Calculated properties

Ta at the coincidence interface of Mo(110) with Ta-terminated WC-type TaN(0001), areal solute density 1/1.05 nm⁻², commensurate 15:14 surface cells, θ = 0.4°, ε(TaN) = 1.4%, -0.7%
functional: DFT (PBEsol)
remark: the same calculation in r2SCAN missed its lab check; an idealized interface, with no sites tried inside the TaN
Rice-Wang change in the work of separation per solute atom (negative if embrittling) (solute on the Mo fracture surface): -0.09 eV

the Σ17 (334)[1-10] symmetric tilt grain boundary in bcc Fe
functional: r2SCAN meta-GGA
remark: not checked against measurements
work of cleaving the perfect crystal on the boundary's planes: 5.39 J/m²

amorphous oxide with a metal composition of In:Ga:Zn = 3:2:1, O atom (bonded to 1 In, 2 Ga and 1 Zn; 3.18 Å from the defect) at an O vacancy (charge 0; the missing O was bonded to 2 In and 2 Ga; nearest metals In at 1.9 Å, Ga at 2.2 Å, In at 2.3 Å, Ga at 2.4 Å and In at 2.9 Å)
functional: r2SCAN meta-GGA
remark: not checked against measurements; a learned potential made the glass; with the core hole its sign may differ
initial-state O 1s binding-energy shift (relative to its element's mean in the defect-free film): -0.57 eV
initial-state O 1s binding-energy shift (relative to the same atom without the defect): 0.03 eV

an isolated pair of neutral Sc and Ba atoms, lowest electronic state found, relative to the separate atoms
functional: scalar-relativistic ωB97M-V
remark: not checked against measurements
interaction energy (2 Å apart): 4.717 eV
interaction energy (2.2 Å apart): 2.257 eV
interaction energy (2.4 Å apart): 1.246 eV
interaction energy (2.6 Å apart): 0.755 eV

electron ionization of gaseous W(C<sub>2</sub>H<sub>4</sub>)(CO)<sub>4</sub> with neutral loss of W(CO)<sub>4</sub> to leave C<sub>2</sub>H<sub>4</sub>⁺ and 2 free electrons
functional: r2SCAN-D4//ωB97X-D3(BJ)
remark: not checked against measurements
thermochemical threshold energy at 0 K: 11.96 eV

4H-SiC, O at the C position adjacent to P at the Si position, lowest-energy configuration for each charge state
functional: DD-r2SCAN
remark: the pair may not be bound; not checked against measurements
lowest principal value of the elastic dipole (positive if it expands the crystal) (charge +3, Fermi level at the valence band top): -15.3 eV
middle principal value of the elastic dipole (positive if it expands the crystal) (charge +3, Fermi level at the valence band top): -1.1 eV
highest principal value of the elastic dipole (positive if it expands the crystal) (charge +3, Fermi level at the valence band top): 10.4 eV

AlBr on Al-terminated Al<sub>3</sub>Ti(110)
functional: rev-vdW-DF2
remark: this method missed its lab check on binding energies
harmonic free energy of adsorption at 10 Pa (200 °C): -0.91 eV
harmonic free energy of adsorption at 10 Pa (300 °C): -0.68 eV
harmonic free energy of adsorption at 10 Pa (400 °C): -0.44 eV

Ru(0001)-(2×2) with 0.25 ML of O in hcp sites, O atom (bonded to 3 Ru of the surface; one of 2 alike) of reacted O2 (split into 2 × O (on Ru)), at a coverage of 0.99/nm²
functional: r2SCAN ΔSCF on r2SCAN+rVV10 geometries
remark: not checked against measurements; other products may be lower
core-level O 1s binding-energy shift (relative to O bonded to 2 H in gaseous H2O, after adding the adsorbate-free surface's work function): -4.83 eV
initial-state part of the O 1s shift (relative to O bonded to 2 H in gaseous H2O, after adding the adsorbate-free surface's work function): 1.74 eV
final-state (screening) part of the O 1s shift (relative to O bonded to 2 H in gaseous H2O, after adding the adsorbate-free surface's work function): -6.57 eV

an extra Ga atom in borosilicate glass with four B to 15 Si, mean over cells' lowest sites
functional: r2SCAN meta-GGA
remark: not checked against measurements; the glass is a bond-switching model; inside a band
transition level above valence band (+3/+1): -0.10 eV

low-density amorphous structure of InGaZnO<sub>4</sub> at 5.24 grams per cubic centimetre, O atom (bonded to 2 In, 1 Ga and 1 Zn; 3.50 Å from the defect) at interstitial H (charge -1; as a hydroxyl; nearest metals Zn at 2.6 Å, In at 2.7 Å, In at 2.7 Å, Ga at 3.0 Å and Ga at 3.3 Å)
functional: LAK on r2SCAN geometries
remark: such values missed their lab check; a learned potential made the glass; metals trap two of the electrons, and in HSE06 such forms are almost never as stable as charge +1; includes a lasting rearrangement of the glass
quadrupole coupling C_Q of ¹⁷O: 2.82 MHz

amorphous TiO<sub>2</sub> with 4.1×10¹⁴ OH/cm², HfCl4 adsorbed on a full inhibitor layer of 3-hexyne (bound by hexyne + H* → C6H11*; 2.7 per nm²), less one molecule per cell,, lateral cell area: 1.46 nm²
functional: rev-vdW-DF2//r2SCAN+rVV10
remark: not checked against measurements; one patch of a glass that a learned potential made
molecular adsorption energy (negative if bound): -1.90 eV

CCHCHCHCCCH<sub>2</sub>CO* dissociation into CH<sub>2</sub>CCCHCHCHC* and CO* on Rh(211)
functional: rev-vdW-DF2
remark: not checked against measurements
reaction energy (each species adsorbed separately): -0.89 eV

elementary step Ta(CH<sub>3</sub>O)<sub>5</sub>(ads) + H(ads) → Ta(CH<sub>3</sub>O)<sub>4</sub>(ads) + CH<sub>3</sub>OH(ads) on the Al-terminated (110) surface of Al<sub>3</sub>Ta
functional: rev-vdW-DF2
remark: this method puts whole depositions too far uphill
reaction energy (each species adsorbed separately): 0.65 eV

the reaction Al(N(CH3)2)(acac)* → Al(N(CH3)2)* + acac* on Al/Ni-terminated NiAl(110), acac: acetylacetonate
functional: optB88-vdW//rev-vdW-DF2
remark: this method puts whole depositions too far uphill
reaction energy (each species adsorbed separately): 1.54 eV

gaseous Si(nPr)Cl3
functional: PBE0-D3(BJ)
dipole moment: 2.25 D
HOMO energy: -8.91 eV
calculated HOMO-LUMO gap: 8.52 eV
zero-point energy: 262.5 kJ/mol
standard entropy at 298 K: 413 J/(mol K)
harmonic wavenumber of the strongest infrared band: 599 cm-1

L12 Al3Sc(111) / C11b WSi2(110) junction, bottom-to-top order, 4:7 surface-cell match, maximum strain 2%, 10° twist between close-packed rows of successive crystals
functional: r2SCAN meta-GGA
remark: this method missed its lab check; an idealized interface
work of adhesion (between the lower Al3Sc and the upper WSi2): 2.52 J/m²

beta-Si3N4 in P63/m, C on Si's site next to O on N's site, charge -2, spin 1/2, on the N site with 3 Si at a mean 1.74 Å, about C1 symmetry, nucleus: Si with 4 N at 1.71 to 1.74 Å, 2.51 Å from the atom with the most spin
functional: DD-PBE0 on HSE06 geometries
net spin on the atom (in its Voronoi cell): 0.023 electrons

bare Mo(110), ordered monolayer of the phosphonic acid C2H7O3P (R-PO(OH)2 → RPO3H* + ½ H2, R = ethyl), 3.58 molecules per nm², 1 per cell
functional: rev-vdW-DF2
remark: this kind of calculation missed its lab check
monolayer thickness (from the uncoated surface's top atom to the molecules', not counting H): 5.0 Å

Co in P6<sub>3</sub>/mmc, (10-10) face, relaxed 1×1 slab, 17.0 Å thick, cleaved across a 1.42 Å interlayer gap
functional: DFT (PBEsol)
work function: 4.85 eV
observed: Co (phase not stated): work function 5 eV (typical literature value)

amorphous Al<sub>2</sub>O<sub>3</sub> with 7.2×10¹⁴ OH/cm², reaction Mo(CO)6 → Mo(CO)5* + CO at a full inhibitor layer of 1-octanethiol (bound by OctSH + OH* → C8H17S* + H2O; 4.5 per nm²), less one molecule per cell,, cell footprint 1.11 nm², gas pressure set to 10 Pa
functional: transition-state theory on ωB97M-V//r2SCAN+rVV10
remark: not checked against measurements; from a constrained structure, not a true saddle; one patch of a glass that a learned potential made; the slab has a lower form; with estimated vibrations
log10 of the rate constant of the reaction from the adsorbed state in s⁻¹ (250 °C): -31.2

the aqueous cleavage of the Ge-Sn bond of GeH3-SnH3 (a cluster model of GeSn) by water, 3 further explicit waters, in pure water, direct path with no adduct
functional: ωB97M-V/C-PCM//B3LYP-D4
remark: this method missed its lab check
Gibbs energy barrier at 25 °C (largest rise from the reactants or any minimum reached first): 148.6 kJ/mol
log10 of the Eyring rate per bond in s⁻¹ (25 °C, in pure water): -13.2

an O vacancy holding one H in amorphous In-Ga-Zn oxide (In:Ga:Zn = 1:3:6), charge 0, with H bonded to Zn at 1.70 Å, Zn at 1.71 Å, and 2.73 Å from the nearest O
functional: r2SCAN meta-GGA
remark: a learned potential made the glass
Bader charge of H: -0.45 e

N + Hg system (two neutral atoms in free space), energies in the center-of-mass system, collision at zero impact parameter, lowest state found
functional: scalar-relativistic MP2
remark: not checked against measurements
distance of closest approach (at 1 eV): 1.999 Å
distance of closest approach (at 3 eV): 1.647 Å
distance of closest approach (at 10 eV): 1.376 Å
distance of closest approach (at 30 eV): 1.152 Å
distance of closest approach (at 100 eV): 0.901 Å
distance of closest approach (at 300 eV): 0.687 Å

gas-phase ion-pair formation e⁻ + InMe(AsH3) → In(AsH3)⁺ + CH3⁻ + e⁻
functional: ωB97M-V//ωB97X-D3(BJ)
remark: not checked against measurements
thermochemical threshold energy at 0 K: 7.51 eV